Relaxed structures from a DFT study of SiMe2(NMe2)2 adsorbed on chlorinated rutile TiO2(110), with 2.6 terminal Cl and 2.6 bridging Cl per nm²

They can include metastable forms and reference structures, such as a clean host or a free molecule. Learned potentials proposed many of the starting structures, and made any amorphous part.

A slab (C6Cl6H30N2O75SiTi36), relaxed in r2SCAN+rVV10 with the first 54 atoms held:
156
Lattice="10.9719 0 0 3.3121 10.4601 0 0 0 32" pbc="T T F"
H 0.694 0.504 5
H 3.074 2.247 5
H 5.455 3.991 5
H 7.835 5.734 5
H 10.216 7.477 5
H 12.597 9.221 5
H 6.2 1.511 5.433
O 2.484 1.582 5.391
O 4.865 3.325 5.391
H 8.581 3.255 5.433
H 10.962 4.998 5.433
O 7.245 5.068 5.391
H 2.371 6.741 5.433
O 9.626 6.812 5.391
H 4.751 8.485 5.433
O 12.007 8.555 5.391
H 7.132 10.228 5.433
O 3.415 10.299 5.391
O 6.676 0.872 6.001
O 9.057 2.615 6.001
O 11.438 4.358 6.001
O 2.846 6.102 6.001
O 5.227 7.845 6.001
O 7.608 9.588 6.001
Ti 0 0 7.27
Ti 5.486 0 7.27
O 9.032 0.152 7.27
O 4.321 1.591 7.27
Ti 2.381 1.743 7.27
Ti 7.867 1.743 7.27
O 11.413 1.895 7.27
O 6.701 3.335 7.27
Ti 4.761 3.487 7.27
Ti 10.247 3.487 7.27
O 2.821 3.639 7.27
O 9.082 5.078 7.27
Ti 1.656 5.23 7.27
Ti 7.142 5.23 7.27
O 5.202 5.382 7.27
O 11.463 6.821 7.27
Ti 4.037 6.973 7.27
Ti 9.523 6.973 7.27
O 7.583 7.125 7.27
O 2.871 8.565 7.27
Ti 6.417 8.717 7.27
Ti 11.903 8.717 7.27
O 9.963 8.869 7.27
O 5.252 10.308 7.27
O 6.676 0.872 8.538
O 9.057 2.615 8.538
O 11.438 4.358 8.538
O 2.846 6.102 8.538
O 5.227 7.845 8.538
O 7.608 9.588 8.538
O 0.031 0.001 9.273
O 2.419 1.746 9.307
O 4.761 3.454 9.303
O 7.163 5.218 9.284
O 9.548 6.971 9.298
O 11.905 8.7 9.286
Ti 5.907 4.308 10.447
Ti 13.108 9.573 10.365
O 8.629 0.709 10.53
Ti 1.294 0.927 10.489
O 11 2.454 10.539
Ti 9.071 2.62 10.539
O 7.137 2.75 10.548
O 2.417 4.203 10.544
O 9.504 4.489 10.546
O 4.801 5.946 10.526
Ti 2.857 6.095 10.537
Ti 8.356 6.115 10.479
O 11.893 6.248 10.536
O 7.182 7.687 10.533
O 3.297 7.993 10.532
O 9.566 9.437 10.547
Ti 7.612 9.591 10.518
O 5.688 9.732 10.541
Ti 6.698 0.849 10.559
O 4.766 1.009 10.576
Ti 11.463 4.345 10.584
Ti 5.236 7.833 10.632
Ti 10.673 7.782 10.613
Ti 3.601 2.62 10.734
O 4.801 3.499 11.845
O 7.165 5.212 11.777
O 9.534 6.962 11.829
O 11.924 8.725 11.822
O 14.276 10.449 11.771
O 2.383 1.722 11.852
O 11.463 4.366 12.504
O 2.852 6.093 12.491
O 5.234 7.84 12.535
O 7.615 9.57 12.509
O 6.721 0.869 12.587
O 9.065 2.585 12.572
Ti 7.162 5.22 13.545
Ti 3.334 10.45 13.533
Ti 11.905 8.731 13.627
Ti 7.891 1.754 13.691
O 11.412 1.864 13.82
O 9.08 5.069 13.826
O 5.261 5.392 13.793
Ti 3.948 6.891 13.776
O 7.573 7.083 13.816
O 2.885 8.583 13.825
Ti 6.48 8.735 13.802
O 5.221 10.276 13.819
O 9.068 0.138 13.89
O 4.341 1.6 13.882
O 6.749 3.342 13.858
O 2.854 3.599 13.874
Ti 10.403 3.58 13.851
O 11.474 6.865 13.894
O 9.997 8.861 13.86
Ti 8.69 10.398 13.886
Ti 2.374 1.729 14.032
Ti 4.782 3.507 14.023
Ti 1.693 5.239 13.96
Ti 9.535 6.958 14.009
O 11.476 4.37 15.037
O 2.879 6.105 15.007
O 7.586 9.556 14.998
Cl 6.665 0.797 15.667
Cl 9.125 2.641 15.659
Cl 5.237 7.819 15.661
H 13.204 8.268 16.114
Cl 4.885 3.701 16.243
Cl 9.385 6.91 16.244
H 11.427 8.569 16.161
Cl 2.237 1.599 16.255
H 12.562 9.884 16.549
C 12.397 8.807 16.612
H 2.165 4.912 17.378
H 3.582 9.863 17.625
H 3.2 6.315 17.676
C 2.419 5.689 18.109
H 10.818 4.94 18.182
Si 12.28 8.2 18.381
N 12.223 6.475 18.453
H 4.761 8.932 18.552
C 3.827 9.506 18.624
H 9.843 8.579 18.684
C 11.128 5.67 18.941
H 2.835 5.187 18.994
H 10.266 6.288 19.185
N 2.756 8.708 19.176
C 10.757 8.891 19.196
H 10.802 9.982 19.153
H 4.029 10.383 19.253
H 11.42 5.108 19.839
H 10.678 8.603 20.246
H 3.944 7.535 20.47
C 3.061 8.188 20.492
H 13.196 7.603 20.877
H 3.267 9.002 21.199

A slab (C6Cl6H30N2O75SiTi36), relaxed in r2SCAN+rVV10 with the first 54 atoms held:
156
Lattice="10.9719 0 0 3.3121 10.4601 0 0 0 32" pbc="T T F"
H 0.694 0.504 5
H 3.074 2.247 5
H 5.455 3.991 5
H 7.835 5.734 5
H 10.216 7.477 5
H 12.597 9.221 5
H 6.2 1.511 5.433
O 2.484 1.582 5.391
O 4.865 3.325 5.391
H 8.581 3.255 5.433
H 10.962 4.998 5.433
O 7.245 5.068 5.391
H 2.371 6.741 5.433
O 9.626 6.812 5.391
H 4.751 8.485 5.433
O 12.007 8.555 5.391
H 7.132 10.228 5.433
O 3.415 10.299 5.391
O 6.676 0.872 6.001
O 9.057 2.615 6.001
O 11.438 4.358 6.001
O 2.846 6.102 6.001
O 5.227 7.845 6.001
O 7.608 9.588 6.001
Ti 0 0 7.27
Ti 5.486 0 7.27
O 9.032 0.152 7.27
O 4.321 1.591 7.27
Ti 2.381 1.743 7.27
Ti 7.867 1.743 7.27
O 11.413 1.895 7.27
O 6.701 3.335 7.27
Ti 4.761 3.487 7.27
Ti 10.247 3.487 7.27
O 2.821 3.639 7.27
O 9.082 5.078 7.27
Ti 1.656 5.23 7.27
Ti 7.142 5.23 7.27
O 5.202 5.382 7.27
O 11.463 6.821 7.27
Ti 4.037 6.973 7.27
Ti 9.523 6.973 7.27
O 7.583 7.125 7.27
O 2.871 8.565 7.27
Ti 6.417 8.717 7.27
Ti 11.903 8.717 7.27
O 9.963 8.869 7.27
O 5.252 10.308 7.27
O 6.676 0.872 8.538
O 9.057 2.615 8.538
O 11.438 4.358 8.538
O 2.846 6.102 8.538
O 5.227 7.845 8.538
O 7.608 9.588 8.538
O 0.03 0.001 9.273
O 2.419 1.746 9.307
O 4.761 3.454 9.303
O 7.163 5.218 9.284
O 9.548 6.971 9.298
O 11.905 8.7 9.287
Ti 5.907 4.308 10.447
Ti 13.108 9.573 10.365
O 8.629 0.709 10.53
Ti 1.294 0.927 10.489
O 11 2.454 10.539
Ti 9.071 2.62 10.539
O 7.137 2.75 10.548
O 2.417 4.203 10.543
O 9.504 4.489 10.546
O 4.801 5.946 10.526
Ti 2.857 6.095 10.538
Ti 8.356 6.115 10.479
O 11.893 6.248 10.536
O 7.182 7.687 10.533
O 3.297 7.993 10.532
O 9.566 9.437 10.547
Ti 7.611 9.591 10.518
O 5.688 9.732 10.54
Ti 6.698 0.849 10.559
O 4.766 1.009 10.576
Ti 11.463 4.345 10.584
Ti 5.236 7.833 10.632
Ti 10.673 7.782 10.614
Ti 3.6 2.62 10.734
O 4.801 3.499 11.845
O 7.165 5.213 11.777
O 9.534 6.962 11.829
O 11.924 8.725 11.823
O 14.277 10.45 11.771
O 2.382 1.722 11.852
O 11.463 4.366 12.504
O 2.852 6.093 12.491
O 5.235 7.84 12.535
O 7.615 9.57 12.509
O 6.721 0.869 12.587
O 9.065 2.585 12.572
Ti 7.162 5.22 13.545
Ti 3.334 10.45 13.533
Ti 11.905 8.731 13.629
Ti 7.891 1.754 13.691
O 11.412 1.864 13.82
O 9.08 5.068 13.826
O 5.261 5.392 13.793
Ti 3.947 6.891 13.775
O 7.573 7.082 13.817
O 2.886 8.583 13.824
Ti 6.48 8.735 13.802
O 5.221 10.276 13.819
O 9.068 0.139 13.889
O 4.34 1.6 13.881
O 6.749 3.342 13.858
O 2.854 3.599 13.874
Ti 10.403 3.58 13.85
O 11.474 6.864 13.894
O 9.996 8.861 13.86
Ti 8.69 10.398 13.886
Ti 2.373 1.729 14.032
Ti 4.782 3.507 14.023
Ti 1.693 5.239 13.96
Ti 9.534 6.957 14.01
O 11.476 4.37 15.037
O 2.878 6.105 15.007
O 7.586 9.556 14.998
Cl 6.665 0.798 15.667
Cl 9.125 2.641 15.658
Cl 5.237 7.819 15.662
H 13.193 8.264 16.104
Cl 4.885 3.701 16.242
Cl 9.384 6.907 16.245
H 11.415 8.561 16.16
Cl 2.238 1.6 16.255
H 12.55 9.884 16.529
C 12.387 8.807 16.602
H 2.185 4.93 17.386
H 3.562 9.895 17.592
H 3.216 6.336 17.684
C 2.437 5.707 18.117
H 10.837 4.953 18.187
Si 12.285 8.214 18.377
N 12.24 6.489 18.463
H 4.762 9.005 18.532
C 3.814 9.557 18.595
H 9.847 8.581 18.687
C 11.147 5.681 18.948
H 2.857 5.206 19.002
H 10.799 9.992 19.144
H 10.284 6.296 19.197
N 13.735 8.739 19.156
C 10.76 8.901 19.193
H 3.994 10.447 19.213
H 11.442 5.115 19.844
H 10.688 8.618 20.245
H 3.98 7.611 20.462
C 3.079 8.241 20.477
H 13.23 7.637 20.867
H 3.264 9.066 21.177

A slab (C6Cl6H30N2O75SiTi36), relaxed in r2SCAN+rVV10 with the first 54 atoms held:
156
Lattice="10.9719 0 0 3.3121 10.4601 0 0 0 32" pbc="T T F"
H 0.694 0.504 5
H 3.074 2.247 5
H 5.455 3.991 5
H 7.835 5.734 5
H 10.216 7.477 5
H 12.597 9.221 5
H 6.2 1.511 5.433
O 2.484 1.582 5.391
O 4.865 3.325 5.391
H 8.581 3.255 5.433
H 10.962 4.998 5.433
O 7.245 5.068 5.391
H 2.371 6.741 5.433
O 9.626 6.812 5.391
H 4.751 8.485 5.433
O 12.007 8.555 5.391
H 7.132 10.228 5.433
O 3.415 10.299 5.391
O 6.676 0.872 6.001
O 9.057 2.615 6.001
O 11.438 4.358 6.001
O 2.846 6.102 6.001
O 5.227 7.845 6.001
O 7.608 9.588 6.001
Ti 0 0 7.27
Ti 5.486 0 7.27
O 9.032 0.152 7.27
O 4.321 1.591 7.27
Ti 2.381 1.743 7.27
Ti 7.867 1.743 7.27
O 11.413 1.895 7.27
O 6.701 3.335 7.27
Ti 4.761 3.487 7.27
Ti 10.247 3.487 7.27
O 2.821 3.639 7.27
O 9.082 5.078 7.27
Ti 1.656 5.23 7.27
Ti 7.142 5.23 7.27
O 5.202 5.382 7.27
O 11.463 6.821 7.27
Ti 4.037 6.973 7.27
Ti 9.523 6.973 7.27
O 7.583 7.125 7.27
O 2.871 8.565 7.27
Ti 6.417 8.717 7.27
Ti 11.903 8.717 7.27
O 9.963 8.869 7.27
O 5.252 10.308 7.27
O 6.676 0.872 8.538
O 9.057 2.615 8.538
O 11.438 4.358 8.538
O 2.846 6.102 8.538
O 5.227 7.845 8.538
O 7.608 9.588 8.538
O 0.031 0.001 9.273
O 2.419 1.746 9.307
O 4.761 3.454 9.303
O 7.163 5.218 9.284
O 9.548 6.971 9.298
O 11.905 8.7 9.287
Ti 5.907 4.308 10.447
Ti 13.109 9.573 10.365
O 8.629 0.709 10.53
Ti 1.294 0.927 10.489
O 11 2.454 10.539
Ti 9.071 2.62 10.539
O 7.138 2.75 10.548
O 2.417 4.202 10.543
O 9.504 4.489 10.546
O 4.801 5.946 10.526
Ti 2.857 6.095 10.537
Ti 8.356 6.115 10.479
O 11.893 6.248 10.536
O 7.182 7.687 10.533
O 3.297 7.993 10.532
O 9.566 9.436 10.547
Ti 7.611 9.591 10.518
O 5.688 9.732 10.54
Ti 6.698 0.849 10.559
O 4.766 1.009 10.576
Ti 11.463 4.346 10.584
Ti 5.236 7.833 10.632
Ti 10.673 7.782 10.613
Ti 3.6 2.62 10.734
O 4.801 3.499 11.845
O 7.165 5.212 11.777
O 9.534 6.962 11.829
O 11.924 8.725 11.823
O 14.277 10.449 11.771
O 2.383 1.722 11.852
O 11.463 4.366 12.504
O 2.852 6.093 12.491
O 5.234 7.84 12.535
O 7.615 9.57 12.508
O 6.721 0.869 12.587
O 9.065 2.585 12.572
Ti 7.162 5.22 13.544
Ti 3.334 10.451 13.533
Ti 11.906 8.73 13.629
Ti 7.891 1.754 13.691
O 11.412 1.864 13.82
O 9.08 5.068 13.825
O 5.261 5.391 13.793
Ti 3.948 6.89 13.775
O 7.572 7.082 13.815
O 2.886 8.583 13.825
Ti 6.48 8.735 13.801
O 5.221 10.276 13.819
O 9.068 0.138 13.89
O 4.34 1.6 13.881
O 6.749 3.342 13.858
O 2.854 3.599 13.875
Ti 10.403 3.58 13.851
O 11.474 6.864 13.894
O 9.997 8.861 13.86
Ti 8.69 10.397 13.886
Ti 2.374 1.729 14.032
Ti 4.783 3.506 14.023
Ti 1.693 5.239 13.96
Ti 9.534 6.958 14.008
O 11.476 4.37 15.037
O 2.878 6.105 15.007
O 7.586 9.556 14.998
Cl 6.665 0.797 15.667
Cl 9.125 2.641 15.658
Cl 5.237 7.819 15.661
H 13.199 8.268 16.107
Cl 4.886 3.7 16.242
Cl 9.383 6.909 16.243
H 11.42 8.562 16.159
Cl 2.237 1.599 16.255
H 12.552 9.882 16.545
C 12.391 8.804 16.607
H 2.187 4.914 17.371
H 3.574 9.868 17.613
H 3.214 6.321 17.676
C 2.434 5.69 18.105
H 10.833 4.934 18.161
N 12.235 6.47 18.447
Si 12.281 8.195 18.376
H 4.76 8.948 18.541
C 3.822 9.516 18.612
H 9.843 8.562 18.687
C 11.14 5.658 18.926
H 2.851 5.188 18.99
H 10.277 6.272 19.175
N 13.729 8.712 19.167
C 10.756 8.877 19.196
H 10.795 9.969 19.155
H 4.019 10.396 19.238
H 11.433 5.089 19.82
H 10.683 8.587 20.246
H 3.955 7.552 20.463
C 3.066 8.198 20.484
H 13.207 7.606 20.871
H 3.267 9.014 21.189

A slab (C6Cl6H30N2O75SiTi36), relaxed in r2SCAN+rVV10 with the first 54 atoms held:
156
Lattice="10.9719 0 0 3.3121 10.4601 0 0 0 32" pbc="T T F"
H 0.694 0.504 5
H 3.074 2.247 5
H 5.455 3.991 5
H 7.835 5.734 5
H 10.216 7.477 5
H 12.597 9.221 5
H 6.2 1.511 5.433
O 2.484 1.582 5.391
O 4.865 3.325 5.391
H 8.581 3.255 5.433
H 10.962 4.998 5.433
O 7.245 5.068 5.391
H 2.371 6.741 5.433
O 9.626 6.812 5.391
H 4.751 8.485 5.433
O 12.007 8.555 5.391
H 7.132 10.228 5.433
O 3.415 10.299 5.391
O 6.676 0.872 6.001
O 9.057 2.615 6.001
O 11.438 4.358 6.001
O 2.846 6.102 6.001
O 5.227 7.845 6.001
O 7.608 9.588 6.001
Ti 0 0 7.27
Ti 5.486 0 7.27
O 9.032 0.152 7.27
O 4.321 1.591 7.27
Ti 2.381 1.743 7.27
Ti 7.867 1.743 7.27
O 11.413 1.895 7.27
O 6.701 3.335 7.27
Ti 4.761 3.487 7.27
Ti 10.247 3.487 7.27
O 2.821 3.639 7.27
O 9.082 5.078 7.27
Ti 1.656 5.23 7.27
Ti 7.142 5.23 7.27
O 5.202 5.382 7.27
O 11.463 6.821 7.27
Ti 4.037 6.973 7.27
Ti 9.523 6.973 7.27
O 7.583 7.125 7.27
O 2.871 8.565 7.27
Ti 6.417 8.717 7.27
Ti 11.903 8.717 7.27
O 9.963 8.869 7.27
O 5.252 10.308 7.27
O 6.676 0.872 8.538
O 9.057 2.615 8.538
O 11.438 4.358 8.538
O 2.846 6.102 8.538
O 5.227 7.845 8.538
O 7.608 9.588 8.538
O 0.029 0.001 9.271
O 2.419 1.747 9.305
O 4.761 3.456 9.302
O 7.163 5.219 9.283
O 9.547 6.971 9.297
O 11.904 8.701 9.285
Ti 5.907 4.309 10.447
Ti 13.106 9.573 10.366
O 8.628 0.709 10.533
Ti 1.294 0.927 10.486
O 10.999 2.454 10.538
Ti 9.07 2.622 10.54
O 7.137 2.751 10.546
O 2.417 4.203 10.545
O 9.504 4.49 10.543
O 4.8 5.947 10.527
Ti 2.856 6.096 10.54
Ti 8.358 6.117 10.48
O 11.894 6.248 10.535
O 7.181 7.688 10.533
O 3.297 7.993 10.531
O 9.566 9.437 10.548
Ti 7.61 9.591 10.519
O 5.688 9.733 10.539
Ti 6.697 0.85 10.559
O 4.765 1.009 10.574
Ti 11.463 4.346 10.585
Ti 5.236 7.833 10.636
Ti 10.672 7.783 10.619
Ti 3.601 2.621 10.734
O 2.382 1.722 11.85
O 4.801 3.5 11.844
O 7.166 5.213 11.778
O 9.533 6.961 11.829
O 11.925 8.72 11.825
O 3.307 10.448 11.768
O 11.461 4.368 12.503
O 2.85 6.097 12.493
O 5.233 7.84 12.537
O 7.614 9.57 12.507
O 6.715 0.874 12.584
O 9.062 2.595 12.569
Ti 7.161 5.223 13.545
Ti 3.333 10.452 13.529
Ti 11.905 8.729 13.636
Ti 7.889 1.756 13.686
O 11.411 1.866 13.816
O 9.079 5.072 13.837
O 5.26 5.394 13.795
Ti 3.945 6.893 13.783
O 7.573 7.085 13.821
O 2.884 8.586 13.827
Ti 6.478 8.737 13.805
O 5.221 10.277 13.814
O 9.065 0.146 13.867
O 4.339 1.601 13.881
O 6.748 3.345 13.86
O 2.853 3.599 13.871
Ti 10.401 3.583 13.852
O 11.47 6.864 13.902
O 9.995 8.862 13.86
Ti 8.688 10.399 13.882
Ti 2.372 1.728 14.031
Ti 4.783 3.508 14.026
Ti 1.697 5.233 13.959
Ti 9.533 6.961 14.028
O 11.476 4.37 15.035
O 2.879 6.102 15.011
O 7.585 9.56 14.997
Cl 6.664 0.801 15.66
Cl 9.127 2.633 15.657
Cl 5.236 7.825 15.661
Cl 4.874 3.699 16.243
H 13.247 8.262 16.219
H 11.457 8.479 16.164
Cl 2.23 1.594 16.252
Cl 9.382 6.927 16.262
H 12.539 9.907 16.253
C 12.406 8.867 16.556
H 12.232 6.314 17.058
C 12.401 6.05 18.099
H 2.398 5.533 18.163
H 4.673 9.605 18.227
H 11.623 5.332 18.388
Si 12.323 8.862 18.43
H 7.454 0.333 18.638
H 3.964 8.022 18.605
H 9.919 9.251 18.599
H 10.986 1.201 18.762
N 12.362 7.22 18.949
C 4.05 9.056 18.947
C 10.798 9.762 18.999
N 13.711 9.656 19.083
C 10.452 0.58 19.497
H 9.45 0.988 19.623
H 4.581 9.052 19.908
H 10.712 9.78 20.087
C 12.518 6.91 20.353
H 10.983 0.679 20.453
H 2.512 6.424 20.552
H 11.729 6.228 20.694
H 12.473 7.819 20.956

A slab (C6Cl6H30N2O75SiTi36), relaxed in r2SCAN+rVV10 with the first 54 atoms held:
156
Lattice="10.9719 0 0 3.3121 10.4601 0 0 0 32" pbc="T T F"
H 0.694 0.504 5
H 3.074 2.247 5
H 5.455 3.991 5
H 7.835 5.734 5
H 10.216 7.477 5
H 12.597 9.221 5
H 6.2 1.511 5.433
O 2.484 1.582 5.391
O 4.865 3.325 5.391
H 8.581 3.255 5.433
H 10.962 4.998 5.433
O 7.245 5.068 5.391
H 2.371 6.741 5.433
O 9.626 6.812 5.391
H 4.751 8.485 5.433
O 12.007 8.555 5.391
H 7.132 10.228 5.433
O 3.415 10.299 5.391
O 6.676 0.872 6.001
O 9.057 2.615 6.001
O 11.438 4.358 6.001
O 2.846 6.102 6.001
O 5.227 7.845 6.001
O 7.608 9.588 6.001
Ti 0 0 7.27
Ti 5.486 0 7.27
O 9.032 0.152 7.27
O 4.321 1.591 7.27
Ti 2.381 1.743 7.27
Ti 7.867 1.743 7.27
O 11.413 1.895 7.27
O 6.701 3.335 7.27
Ti 4.761 3.487 7.27
Ti 10.247 3.487 7.27
O 2.821 3.639 7.27
O 9.082 5.078 7.27
Ti 1.656 5.23 7.27
Ti 7.142 5.23 7.27
O 5.202 5.382 7.27
O 11.463 6.821 7.27
Ti 4.037 6.973 7.27
Ti 9.523 6.973 7.27
O 7.583 7.125 7.27
O 2.871 8.565 7.27
Ti 6.417 8.717 7.27
Ti 11.903 8.717 7.27
O 9.963 8.869 7.27
O 5.252 10.308 7.27
O 6.676 0.872 8.538
O 9.057 2.615 8.538
O 11.438 4.358 8.538
O 2.846 6.102 8.538
O 5.227 7.845 8.538
O 7.608 9.588 8.538
O 0.029 0.01 9.278
O 2.414 1.742 9.311
O 4.769 3.461 9.302
O 7.162 5.229 9.287
O 9.535 6.981 9.302
O 11.893 8.71 9.283
Ti 5.948 4.37 10.418
Ti 13.107 9.556 10.38
O 8.628 0.711 10.542
Ti 1.239 0.92 10.487
O 10.99 2.432 10.524
O 7.131 2.76 10.546
O 2.426 4.199 10.542
O 9.482 4.491 10.514
O 4.821 5.947 10.52
Ti 8.383 6.138 10.54
O 11.891 6.253 10.527
O 3.301 8.012 10.486
Ti 7.607 9.591 10.541
O 5.678 9.743 10.549
Ti 6.71 0.858 10.605
O 4.757 1.019 10.576
Ti 3.597 2.619 10.623
Ti 9.064 2.637 10.562
Ti 11.458 4.357 10.635
Ti 2.85 6.087 10.585
O 7.171 7.686 10.559
Ti 10.682 7.786 10.592
O 9.564 9.441 10.572
Ti 5.22 7.847 10.678
O 7.175 5.194 11.801
O 9.545 6.951 11.836
O 11.949 8.696 11.808
O 3.303 10.432 11.796
O 2.383 1.75 11.853
O 4.781 3.498 11.852
O 11.367 4.316 12.444
O 2.916 6.19 12.439
O 7.576 9.568 12.501
O 6.743 0.921 12.587
O 9.071 2.629 12.592
O 5.157 7.847 12.569
Ti 10.963 0.012 13.575
Ti 7.163 5.261 13.585
Ti 11.89 8.7 13.612
Ti 7.942 1.775 13.716
O 4.352 1.585 13.792
Ti 2.388 1.691 13.828
O 11.412 1.879 13.799
Ti 4.825 3.471 13.77
O 5.247 5.394 13.793
Ti 3.812 6.836 13.806
O 7.534 7.094 13.809
Ti 6.462 8.692 13.816
O 9.965 8.922 13.787
O 9.056 0.155 13.93
O 6.748 3.365 13.922
Ti 10.521 3.696 13.894
O 9.11 5.113 13.928
O 2.842 8.586 13.948
O 5.195 10.288 13.852
Ti 8.69 10.376 13.876
O 2.9 3.568 14.002
Ti 9.61 6.989 14.082
O 11.419 6.985 14.068
O 7.559 9.577 14.985
O 11.609 4.288 15.211
O 2.899 6.019 15.232
Cl 6.642 0.811 15.675
Cl 9.152 2.663 15.677
Ti 2.38 4.407 15.695
Cl 5.247 7.822 15.669
Cl 2.235 1.722 16.195
Cl 4.726 3.738 16.228
Cl 9.231 7.186 16.295
H 11.961 6.546 16.998
H 10.861 5.194 17.268
H 3.306 7.5 17.356
C 11.703 5.74 17.683
H 11.593 3.104 17.861
N 1.888 4.806 17.859
H 6.415 4.854 18.039
H 5.654 6.439 18.075
C 3.184 7.414 18.435
C 1.349 3.583 18.517
H 11.394 6.175 18.639
H 2.152 2.876 18.716
C 5.848 5.547 18.668
H 13.249 7.954 18.715
H 4.028 7.92 18.908
H 5.226 2.921 19.039
Si 3.074 5.657 19.01
N 4.611 4.938 19.129
H 11.821 3.844 19.453
H 6.482 5.825 19.521
C 4.841 3.652 19.76
H 3.922 3.25 20.188
H 5.573 3.745 20.573
C 2.263 5.583 20.696
H 12.185 5.877 20.704
H 2.34 4.605 21.172
H 2.806 6.291 21.329

A slab (C6Cl6H30N2O75SiTi36), relaxed in r2SCAN+rVV10 with the first 54 atoms held:
156
Lattice="10.9719 0 0 3.3121 10.4601 0 0 0 32" pbc="T T F"
H 0.694 0.504 5
H 3.074 2.247 5
H 5.455 3.991 5
H 7.835 5.734 5
H 10.216 7.477 5
H 12.597 9.221 5
H 6.2 1.511 5.433
O 2.484 1.582 5.391
O 4.865 3.325 5.391
H 8.581 3.255 5.433
H 10.962 4.998 5.433
O 7.245 5.068 5.391
H 2.371 6.741 5.433
O 9.626 6.812 5.391
H 4.751 8.485 5.433
O 12.007 8.555 5.391
H 7.132 10.228 5.433
O 3.415 10.299 5.391
O 6.676 0.872 6.001
O 9.057 2.615 6.001
O 11.438 4.358 6.001
O 2.846 6.102 6.001
O 5.227 7.845 6.001
O 7.608 9.588 6.001
Ti 0 0 7.27
Ti 5.486 0 7.27
O 9.032 0.152 7.27
O 4.321 1.591 7.27
Ti 2.381 1.743 7.27
Ti 7.867 1.743 7.27
O 11.413 1.895 7.27
O 6.701 3.335 7.27
Ti 4.761 3.487 7.27
Ti 10.247 3.487 7.27
O 2.821 3.639 7.27
O 9.082 5.078 7.27
Ti 1.656 5.23 7.27
Ti 7.142 5.23 7.27
O 5.202 5.382 7.27
O 11.463 6.821 7.27
Ti 4.037 6.973 7.27
Ti 9.523 6.973 7.27
O 7.583 7.125 7.27
O 2.871 8.565 7.27
Ti 6.417 8.717 7.27
Ti 11.903 8.717 7.27
O 9.963 8.869 7.27
O 5.252 10.308 7.27
O 6.676 0.872 8.538
O 9.057 2.615 8.538
O 11.438 4.358 8.538
O 2.846 6.102 8.538
O 5.227 7.845 8.538
O 7.608 9.588 8.538
O 0.032 0.003 9.275
O 2.419 1.747 9.311
O 4.76 3.454 9.307
O 7.163 5.218 9.288
O 9.546 6.97 9.3
O 11.903 8.7 9.288
Ti 5.906 4.308 10.448
Ti 13.109 9.575 10.363
O 8.629 0.71 10.53
Ti 1.294 0.927 10.49
O 10.999 2.454 10.54
Ti 9.07 2.62 10.533
O 7.137 2.751 10.549
O 2.416 4.203 10.546
O 9.503 4.49 10.547
O 4.8 5.947 10.527
Ti 2.856 6.095 10.533
Ti 8.354 6.113 10.481
O 11.893 6.249 10.536
O 7.181 7.688 10.535
O 3.296 7.994 10.531
O 9.565 9.437 10.548
Ti 7.611 9.592 10.512
O 5.688 9.733 10.542
Ti 6.697 0.85 10.554
O 4.765 1.01 10.577
Ti 11.462 4.346 10.579
Ti 5.235 7.833 10.628
Ti 10.671 7.782 10.608
Ti 3.6 2.621 10.735
O 4.8 3.5 11.849
O 7.164 5.212 11.78
O 9.534 6.963 11.832
O 11.925 8.726 11.819
O 14.275 10.448 11.774
O 2.382 1.722 11.856
O 11.462 4.368 12.504
O 2.851 6.096 12.491
O 5.231 7.841 12.536
O 7.614 9.572 12.509
O 6.721 0.871 12.588
O 9.065 2.585 12.573
Ti 7.161 5.221 13.547
Ti 3.333 10.452 13.536
Ti 11.905 8.733 13.618
Ti 7.891 1.755 13.691
O 11.411 1.865 13.821
Ti 10.402 3.582 13.847
O 9.08 5.071 13.827
O 5.26 5.393 13.794
Ti 3.946 6.891 13.773
O 7.572 7.084 13.817
O 2.881 8.584 13.834
Ti 6.48 8.737 13.797
O 5.22 10.277 13.821
O 9.066 0.137 13.895
O 4.34 1.601 13.884
O 6.748 3.343 13.861
O 2.853 3.6 13.876
O 11.474 6.868 13.894
O 9.997 8.863 13.858
Ti 8.689 10.398 13.886
Ti 2.372 1.73 14.03
Ti 4.782 3.507 14.021
Ti 1.692 5.241 13.959
Ti 9.535 6.961 14.001
O 11.476 4.372 15.036
O 2.877 6.105 15.007
O 7.585 9.557 14.997
Cl 6.665 0.795 15.669
Cl 9.124 2.645 15.66
Cl 5.239 7.818 15.662
Cl 4.884 3.702 16.244
Cl 9.39 6.917 16.242
H 13.223 8.274 16.155
H 11.454 8.601 16.18
Cl 2.231 1.599 16.257
H 12.601 9.886 16.622
C 12.418 8.81 16.66
H 2.199 4.905 17.356
H 3.197 6.333 17.656
H 3.67 9.69 17.711
H 10.845 4.884 18.127
C 2.432 5.686 18.088
N 12.215 6.439 18.43
Si 12.25 8.173 18.407
H 9.809 8.507 18.674
H 4.713 8.629 18.664
C 3.86 9.32 18.716
C 11.133 5.606 18.9
H 2.858 5.193 18.974
H 10.258 6.204 19.148
C 10.705 8.822 19.211
H 10.734 9.914 19.19
N 13.66 8.682 19.274
H 4.167 10.172 19.336
H 11.434 5.035 19.79
H 10.609 8.512 20.253
H 3.702 7.419 20.634
C 2.906 8.177 20.612
H 12.969 7.716 21.004
H 3.201 8.986 21.291

The free adsorbate (C6H18N2Si), relaxed in r2SCAN+rVV10:
27
C6H18N2Si
Si -0.39 0.363 -0.254
C -0.32 0.92 -2.038
H -1.202 0.544 -2.563
H -0.321 2.008 -2.145
H 0.56 0.532 -2.556
C -1.896 1.129 0.549
H -1.778 2.216 0.564
H -2.023 0.799 1.583
H -2.823 0.913 0.012
C 1.373 0.419 1.858
N 1.095 0.812 0.492
C 1.996 1.835 0.013
H 1.265 1.258 2.562
H 0.694 -0.378 2.165
H 2.399 0.041 1.955
H 1.926 2.762 0.602
H 1.786 2.081 -1.026
H 3.038 1.493 0.073
C 0.58 -2.206 -0.46
N -0.516 -1.347 -0.06
C -1.765 -2.066 0.06
H 1.506 -1.631 -0.511
H 0.408 -2.673 -1.441
H 0.724 -3.015 0.267
H -2.559 -1.408 0.409
H -1.67 -2.886 0.784
H -2.087 -2.513 -0.894
